{"formula": "Zr3Pd2Zn7", "sg": "#12", "case": "neutral Zr vacancy defect (20-fold site), 36 atoms per supercell", "xc": "PBEsol", "near-Fermi-level density of states (DOS, window half-width ≈ 0.4 eV) [states/eV per atom]": 0.836}
{"formula": "NdBi2O4I", "sg": "#123", "case": "La-on-Nd substitution, 1/4 substitution", "xc": "HSE06", "near-Fermi-level density of states (DOS, window half-width ≈ 0.4 eV) [states/eV per atom]": 0.000, "net spin magnetization integrated over the cell [μB]": 9, "largest atomic spin magnetic moment [μB]": 2.924}
{"formula": "LaRh2B2N", "sg": "#139", "case": "neutral La vacancy defect, 30 atoms per supercell", "xc": "r2SCAN+SOC", "near-Fermi-level density of states (DOS, window half-width ≈ 0.4 eV) [states/eV per atom]": 0.203}
{"formula": "Ti2OF5", "sg": "#44", "case": "S-on-O substitution, 1/4 substitution", "xc": "PBEsol", "near-Fermi-level density of states (DOS, window half-width ≈ 0.4 eV) [states/eV per atom]": 0.442, "spin polarisation near the Fermi level [%]": 55.07, "net spin magnetization integrated over the cell [μB]": 3.925, "largest atomic spin magnetic moment [μB]": 0.418}
{"formula": "V6RhPt", "sg": "Pm-3", "case": "Pd substituting for Rh, 1 in 4", "xc": "r2SCAN", "near-Fermi-level density of states (DOS, window half-width ≈ 0.4 eV) [states/eV per atom]": 1.091}
{"formula": "Sr3AlO", "sg": "#221", "xc": "r2SCAN", "near-Fermi-level density of states (DOS, window half-width ≈ 0.4 eV) [states/eV per atom]": 0.648}
{"formula": "Sr2Pt3Al4Ge", "sg": "#115", "case": "Ga-on-Ge substitution, 1/4 substitution", "xc": "r2SCAN", "near-Fermi-level density of states (DOS, window half-width ≈ 0.4 eV) [states/eV per atom]": 0.455}
{"formula": "Au3In4Bi3", "sg": "#156", "case": "Cu-on-Au substitution (next to 3 Au and 4 In), 1/9 substitution", "xc": "HSE06", "near-Fermi-level density of states (DOS, window half-width ≈ 0.4 eV) [states/eV per atom]": 0.357}
{"formula": "Mg5Pt3", "sg": "P-1", "case": "neutral Mg vacancy (site 2 of 3), 32-atom cell", "xc": "r2SCAN", "near-Fermi-level density of states (DOS, window half-width ≈ 0.4 eV) [states/eV per atom]": 0.328}
{"formula": "Ta4AlGe", "sg": "#124", "case": "Ti-on-Ta substitution, 1/16 substitution", "xc": "LDA", "near-Fermi-level density of states (DOS, window half-width ≈ 0.4 eV) [states/eV per atom]": 0.622}
{"formula": "Ta7Ir", "sg": "#200", "xc": "r2SCAN", "near-Fermi-level density of states (DOS, window half-width ≈ 0.4 eV) [states/eV per atom]": 0.804}
{"formula": "Sc9Ga3O2", "sg": "#164", "case": "Zn-on-Ga substitution (site 2 of 2), 1/6 substitution", "xc": "N12", "near-Fermi-level density of states (DOS, window half-width ≈ 0.4 eV) [states/eV per atom]": 0.862}
{"formula": "L12 TiRh3", "xc": "HSEsol", "near-Fermi-level density of states (DOS, window half-width ≈ 0.4 eV) [states/eV per atom]": 0.577}
{"formula": "BaAg2VS4", "sg": "#23", "case": "neutral vanadium vacancy defect, 32 atoms per supercell", "xc": "PBEsol", "near-Fermi-level density of states (DOS, window half-width ≈ 0.4 eV) [states/eV per atom]": 0.398, "net spin magnetization integrated over the cell [μB]": 0.020, "largest atomic spin magnetic moment [μB]": 0.263}
{"formula": "TiTa3Mo4", "sg": "#123", "xc": "HSE06", "near-Fermi-level density of states (DOS, window half-width ≈ 0.4 eV) [states/eV per atom]": 0.871}
{"formula": "Yb2O2S", "sg": "#164", "xc": "r2SCAN", "near-Fermi-level density of states (DOS, window half-width ≈ 0.4 eV) [states/eV per atom]": 3.730}